First-principles data

Q: What does r2SCAN give for monoclinic CaYRu2Si4 in Pm?
A: The reflectance (450 nm) is 41 %, the reflectance (550 nm) is 41 %, the reflectance (633 nm) is 42 % and the reflectance (650 nm) is 42 %.

Task: estimate the r2SCAN result for orthorhombic AcPt2Pb in Pmma.
Answer: reflectance (450 nm) 48 %, reflectance (550 nm) 52 %, reflectance (633 nm) 59 % and reflectance (650 nm) 59 %

Q: What does r2SCAN give for hexagonal CaAu6Zn4 in P-6m2?
A: The reflectance (450 nm) is 70 %, the reflectance (550 nm) is 81 %, the reflectance (633 nm) is 82 % and the reflectance (650 nm) is 82 %.

Q: What does r2SCAN give for orthorhombic La7In3 in Immm?
A: The reflectance (450 nm) is 59 %, the reflectance (550 nm) is 63 %, the reflectance (633 nm) is 62 % and the reflectance (650 nm) is 62 %.

Task: estimate the r2SCAN result for hexagonal TmCo6Ge6 in P6/mmm.
Answer: reflectance (450 nm) 48 %, reflectance (550 nm) 46 %, reflectance (633 nm) 45 % and reflectance (650 nm) 45 %

Q: What does r2SCAN give for orthorhombic Y3Cu2Ga9 in Immm?
A: The reflectance (450 nm) is 57 %, the reflectance (550 nm) is 61 %, the reflectance (633 nm) is 60 % and the reflectance (650 nm) is 60 %.

Q: What does r2SCAN give for monoclinic Mo3Al8 in C2/m?
A: The reflectance (450 nm) is 52 %, the reflectance (550 nm) is 50 %, the reflectance (633 nm) is 49 % and the reflectance (650 nm) is 49 %.

Q: What does r2SCAN+rVV10 give for trigonal AgNb2Se4 in P3m1?
A: The reflectance (450 nm) is 42 %, the reflectance (550 nm) is 40 %, the reflectance (633 nm) is 34 % and the reflectance (650 nm) is 33 %.

Q: What does r2SCAN+rVV10 give for monoclinic VTcSe4 in Cm?
A: The reflectance (450 nm) is 44 %, the reflectance (550 nm) is 40 %, the reflectance (633 nm) is 36 % and the reflectance (650 nm) is 37 %.

Q: What does r2SCAN give for tetragonal ScFeCoP2 in I-4m2?
A: The reflectance (450 nm) is 46 %, the reflectance (550 nm) is 48 %, the reflectance (633 nm) is 46 % and the reflectance (650 nm) is 46 %.

Task: estimate the r2SCAN result for hexagonal CaAu2Zn3 in P6/mmm.
Answer: reflectance (450 nm) 58 %, reflectance (550 nm) 68 %, reflectance (633 nm) 78 % and reflectance (650 nm) 79 %

Task: estimate the r2SCAN result for monoclinic BaY2Ni4Ga2 in C2/m.
Answer: reflectance (450 nm) 52 %, reflectance (550 nm) 53 %, reflectance (633 nm) 54 % and reflectance (650 nm) 55 %

Q: What does r2SCAN give for RuZn2Si in P63/mmc?
A: The reflectance (450 nm) is 43 %, the reflectance (550 nm) is 46 %, the reflectance (633 nm) is 41 % and the reflectance (650 nm) is 40 %.

Task: estimate the r2SCAN result for LaPd2Al in Pnma.
Answer: reflectance (450 nm) 50 %, reflectance (550 nm) 53 %, reflectance (633 nm) 58 % and reflectance (650 nm) 58 %

Task: estimate the r2SCAN result for orthorhombic Ba4AuN in Cmcm.
Answer: reflectance (450 nm) 26 %, reflectance (550 nm) 29 %, reflectance (633 nm) 23 % and reflectance (650 nm) 25 %

Task: estimate the r2SCAN result for hexagonal SrPt3Ge2 in P6_3/mmc.
Answer: reflectance (450 nm) 41 %, reflectance (550 nm) 55 %, reflectance (633 nm) 54 % and reflectance (650 nm) 56 %

Task: estimate the r2SCAN result for orthorhombic SrIn3 in Pmmn.
Answer: reflectance (450 nm) 65 %, reflectance (550 nm) 64 %, reflectance (633 nm) 64 % and reflectance (650 nm) 64 %

Q: What does r2SCAN give for trigonal Cd2OS in P3m1?
A: The reflectance (450 nm) is 17 %, the reflectance (550 nm) is 17 %, the reflectance (633 nm) is 17 % and the reflectance (650 nm) is 17 %.

Task: estimate the r2SCAN result for cubic ScZrCoRh in F-43m.
Answer: reflectance (450 nm) 42 %, reflectance (550 nm) 47 %, reflectance (633 nm) 53 % and reflectance (650 nm) 52 %

Task: estimate the r2SCAN+rVV10 result for BaRhAuBi2 in P21/m.
Answer: reflectance (450 nm) 41 %, reflectance (550 nm) 48 %, reflectance (633 nm) 53 % and reflectance (650 nm) 53 %

Q: What does r2SCAN give for hexagonal ScPt2B in P6_222?
A: The reflectance (450 nm) is 43 %, the reflectance (550 nm) is 49 %, the reflectance (633 nm) is 53 % and the reflectance (650 nm) is 52 %.

Q: What does r2SCAN give for hexagonal ordered PtIn0.5Al0.5 in P6_3/mmc?
A: The reflectance (450 nm) is 52 %, the reflectance (550 nm) is 52 %, the reflectance (633 nm) is 57 % and the reflectance (650 nm) is 57 %.

Task: estimate the r2SCAN+rVV10 result for cubic Pt2AuBi4 in Fd-3m.
Answer: reflectance (450 nm) 65 %, reflectance (550 nm) 59 %, reflectance (633 nm) 57 % and reflectance (650 nm) 57 %

Q: What does r2SCAN give for orthorhombic La3Zn in Immm?
A: The reflectance (450 nm) is 67 %, the reflectance (550 nm) is 68 %, the reflectance (633 nm) is 68 % and the reflectance (650 nm) is 68 %.

Q: What does r2SCAN+rVV10 give for monoclinic La6CTe5 in C2/m?
A: The reflectance (450 nm) is 27 %, the reflectance (550 nm) is 20 %, the reflectance (633 nm) is 21 % and the reflectance (650 nm) is 20 %.

Q: What does r2SCAN give for LaAgO3 in R-3c?
A: The reflectance (450 nm) is 27 %, the reflectance (550 nm) is 26 %, the reflectance (633 nm) is 33 % and the reflectance (650 nm) is 39 %.

Task: estimate the r2SCAN result for hexagonal LiNiGa in P6_3/mmc.
Answer: reflectance (450 nm) 46 %, reflectance (550 nm) 56 %, reflectance (633 nm) 66 % and reflectance (650 nm) 68 %

Task: estimate the r2SCAN result for orthorhombic YNi6Zn6 in Immm.
Answer: reflectance (450 nm) 53 %, reflectance (550 nm) 62 %, reflectance (633 nm) 66 % and reflectance (650 nm) 66 %

Task: estimate the r2SCAN result for Ca2TiIr4Si3 in P-4m2.
Answer: reflectance (450 nm) 43 %, reflectance (550 nm) 49 %, reflectance (633 nm) 51 % and reflectance (650 nm) 50 %

Q: What does r2SCAN give for L10 PtZn in P4/mmm?
A: The reflectance (450 nm) is 52 %, the reflectance (550 nm) is 57 %, the reflectance (633 nm) is 60 % and the reflectance (650 nm) is 60 %.

Task: estimate the r2SCAN result for MoAl5 in P321.
Answer: reflectance (450 nm) 54 %, reflectance (550 nm) 54 %, reflectance (633 nm) 55 % and reflectance (650 nm) 55 %

Q: What does r2SCAN give for tetragonal ThMgGe2 in I4/mmm?
A: The reflectance (450 nm) is 57 %, the reflectance (550 nm) is 50 %, the reflectance (633 nm) is 50 % and the reflectance (650 nm) is 51 %.